Computed values

Calculations on H on As's site in Al2SbAs [P-4m2] (an ordered alloy) with hybrid DFT (HSE06) yield a shortest H–Al bond length, q = +2 of 1.89 angstrom, a hydrogen displacement from the lattice site in the +2 charge state of 1.10 angstrom, a shortest H–Al bond length, q = 0 of 1.80 angstrom, a hydrogen displacement from the lattice site in the 0 charge state of 1.40 angstrom, a shortest H–Al bond length, q = -2 of 1.62 angstrom and a hydrogen displacement from the lattice site in the -2 charge state of 1.25 angstrom.